Computed values

Calculations on baddeleyite-type HfO₂ (P21/c) containing compensating V_O on 3.12% of the O sublattice and 12.5% Y (cation basis) that fills in turn neighboring cation planes whose normal is the polar phase's b axis (supercell of Hf₂₈Y₄O₆₂, σ_ij = 0 for all components) with r2SCAN+rVV10 yield a Bader charge of Y (average) of 2.22 e, a Bader charge of Hf (average) of 2.72 e and a Bader charge of O (average) of -1.37 e. Calculations on antipolar orthorhombic (Pbca) HfO2 with Y on 6.25% of the cation sites and compensating vacancies on 1.56% of the O sites (clamped to the polar phase's (001) plane at +3% biaxial strain, in its own lowest orientation, one quasi-random Hf30Y2O63 cell) with r2SCAN+rVV10 yield a Bader charge of Y (average) of 2.26 e, a Bader charge of Hf (average) of 2.73 e and a Bader charge of O (average) of -1.37 e. Calculations on antipolar orthorhombic (Pbca) ZrO2 with Y on 3.12% of the cation sites and H on 1.56% of the anion sites (stress-free, one quasi-random Zr31YO63H cell) with r2SCAN+rVV10 yield a Bader charge of Y (average) of 2.22 e, a Bader charge of Zr (average) of 2.69 e, a Bader charge of O (average) of -1.35 e and a Bader charge of H (average) of -0.66 e.